DFT results

Q: What does GGA-PBEsol give for a (100)-oriented surface of YPdAs (Pnma) (slab thickness = 13.9 Å)?
A: The theoretical band-gap energy is 0.0 eV.

Task: estimate the HSE12s result for a neutral vacant germanium site in WCoGe2Si2 (P4/mmm) (cell size N_atoms = 24).
Answer: density of states within about 0.4 eV of the Fermi energy 0.180 states/eV per atom